DFT results

1. SnO2 (tin(IV) oxide) (#152), (10-10) surface, film 7.6 angstroms in thickness: PW91 CBM depth below vacuum 5.61 eV [measured: SnO2 (P42/mnm): electron affinity = 4.8 eV]
2. zinc-blende SnGe, (110) surface, H-terminated 6.6 Å slab: PBE CBM depth below vacuum 3.81 eV
3. CuPt-ordered AlInP2 (#160), (11-20) surface, film 6.1 angstroms in thickness: LAK CBM depth below vacuum 4.70 eV
4. ZrO2 (Pca21), (100) surface, 10.5 Å film: PBEsol CBM depth below vacuum 3.82 eV [measured: ZrO2 (phase not stated): electron affinity = 2.5 eV]
5. ZnMgBr4 (#10), isolated sheet, 1L: PBE+D3(BJ) CBM depth below vacuum 3.60 eV
6. GeSi3 (#160), (11-20) surface, H-terminated 5.8 Å slab: PBE CBM depth below vacuum 3.27 eV
7. zinc-blende SiGe, (110) surface, H-terminated 11.9 Å slab: r2SCAN CBM depth below vacuum 3.40 eV
8. Cr3InO4Cl4 (#25), isolated sheet, 1L: r²SCANh (remark: doubtful) CBM depth below vacuum 4.23 eV
9. CdBrI, isolated sheet, -0.8% in-plane biaxial strain: PBEsol (remark: doubtful) CBM depth below vacuum 3.79 eV
10. cuprite-type disilver oxide, (111) surface, film 5.4 angstroms in thickness: vdW-DF-C09 CBM depth below vacuum 4.53 eV
11. 4H-zinc monosulfide, (11-20) surface, film 3.8 angstroms in thickness: PBEsol CBM depth below vacuum 3.18 eV [measured: ZnS (phase not stated): electron affinity = 4 eV]
12. Ga5P2As2Sb (R3m), (11-20) surface, 4.1 Å film: LDA CBM depth below vacuum 3.86 eV
13. Sr2PdO3, (001) film, about 13 Å thick, with Ba for the outermost Sr: rev-vdW-DF2 CBM depth below vacuum 2.24 eV
14. tetradymite-type Bi2Se2Te, isolated sheet, 2-layer stack: PBE0@PBE CBM depth below vacuum 4.38 eV
15. GaInNAs (#160), (11-20) surface, film 5.6 angstroms in thickness: PBE+D3 CBM depth below vacuum 4.45 eV
16. Sn2GeZnO4 (#6), isolated sheet, 1L: HSE06@PBE (remark: doubtful) CBM depth below vacuum 2.27 eV